DFT results

Formula & Symmetry & Case & Method & Remark & Result \\
\hline
m-zirconia & - & F–vacancy complex (F_O–V_O), charge 0, spin 1/2, on the O site with 4 Zr at a mean 2.21 Å and the O site with 3 Zr at a mean 2.09 Å, about C1 symmetry, nucleus: Zr with 5 O at 2.11 to 2.23 Å and 1 F at 2.23 Å, with the most spin & PBEsol on HSE06 geometries & not checked against measurements & quadrupole coupling eQVzz/h of ⁹¹Zr -41.9 MHz \\
ordered Hf0.5Zr0.5O2 & No. 7 & C–vacancy complex (C_O–V_O), polar orthorhombic phase, Hf and Zr in alternate (001) planes, charge -1, spin 1/2, on the O site with 1 Hf and 2 Zr at a mean 2.11 Å and the O site with 2 Hf and 2 Zr at a mean 2.19 Å, about C1 symmetry, nucleus: Zr with 6 O at 2.11 to 2.23 Å, with the most spin & r2SCAN on HSE06 geometries & this charge is never the stable one & quadrupole coupling eQVzz/h of ⁹¹Zr -50.0 MHz; net spin on the atom (in its Voronoi cell) 0.350 electrons \\